We ran r²SCAN+U on Na3Li3Fe2F12 (Ia-3d, #230) and found that its average Bader volume per Na atom is 8.2 Å3, its average Bader volume per Li atom is 2.9 Å3, its average Bader volume per Fe atom is 7.2 Å3 and its average Bader volume per F atom is 15.4 Å3.

We ran DFT (r2SCAN) on RhZn (C2/m) and found that its L* value is 84, its a* is -2, its b* coordinate in CIELAB colour space is 3 and its C* is 4.

When Sr3In2Sn4 (C2/m, #12) is calculated with DFT (r2SCAN), the ΔE_f is -0.56 eV/atom.

When Rb3Pm2DyTe6 (C2/m, #12) is calculated with r²SCAN+rVV10 shifted to the HSE06 gap, the refractive index along c* at a wavelength of 589 nm is 2.59, the b-axis refractive index at 589 nm is 2.89 and the refractive index at 589 nm for light polarized along a is 2.89.

We ran DFT (r2SCAN) on NbFe6P4 (P-6m2, #187) and found that its average Bader volume per Nb atom is 13.4 Å3, its average Bader volume per Fe atom is 9.8 Å3 and its average Bader volume per P atom is 14.2 Å3.

When Ba4SrIr3O12 (C2/m, #12) is calculated with DFT (r2SCAN), the average Ba Bader charge is 1.63 e, the average Sr Bader charge is 1.58 e, the average Ir Bader charge is 1.83 e and the average O Bader charge is -1.13 e.

We ran r²SCAN+rVV10 on BaSr8As6 (R-3) and found that its in-plane (ab) electron effective mass is 0.59 mₑ and its effective mass of electrons along the crystallographic c axis is 0.52 mₑ.

We ran DFT (r2SCAN) on CaPdF4 (P21/c) and found that its effective mass of electrons along the crystallographic c axis is 4.2 mₑ and its conduction-band effective mass along b is 20 mₑ.